DFT results

RbAgTe (space group P4/nmm)
functional: GGA-PBEsol
remark: doubtful
average high-frequency dielectric constant: 7.238
zero-frequency electronic refractive index (directional average): 2.690